r2SCAN meta-GGA predicts that near-interface Zn_Al in an a-Al₂O₃/a-InGa₃Zn₂O₈ stack (d = 0.2 Å from interface 2 into a-Al₂O₃, local coordination 4 × O) (remark: one site in one model; a metastable level in HSE06; the glass itself may hold the carrier; involves a charge at which the stack's own anions bond to each other; the same calculation in HSE06 missed its lab check) has a (+1/0) charge transition level above the VBM of amorphous InGa₃Zn₂O₈ of 0.35 eV.
HSE06 hybrid DFT gives near-interface N_O in an a-HfO₂/a-InGa₃Zn₂O₈ stack (a-HfO₂ side, 1.9 Å from interface 1, local coordination 3 Hf + 1 Zn) (remark: one site in one model; one charge is only metastable; includes a wider rearrangement of the stack; not converged with the cell's size; this method missed its lab check) a (+4/+3) charge transition level above the VBM of amorphous InGa₃Zn₂O₈ of 3.08 eV, a conduction band minimum of amorphous InGa₃Zn₂O₈ minus the (+4/+3) charge transition level of -0.22 eV, a (+4/+3) charge transition level above the VBM of amorphous HfO₂ of 2.53 eV, a conduction band minimum of amorphous HfO₂ minus the (+4/+3) charge transition level of 3.03 eV, a (+3/+2) charge transition level above the VBM of amorphous InGa₃Zn₂O₈ of 3.36 eV and a conduction band minimum of amorphous InGa₃Zn₂O₈ minus the (+3/+2) charge transition level of -0.50 eV.